* AlN(0001) slab with three F adatoms per four first-layer Al atoms, surface Al atom (bonded to F and 3 N; 1.7 Å below the adsorbate-free surface's top heavy atom) beside intact adsorbed acetic acid, coverage 1.00 × 10¹⁴ cm⁻²: r2SCAN ΔSCF on r2SCAN+rVV10 geometries (remark: its lab check passed, but had no case like this; the slab has an unscreened polarization field; a bond of the surface opens) final-state component of the Al 2p3/2 CLS (referenced to the substrate line) 0.43 eV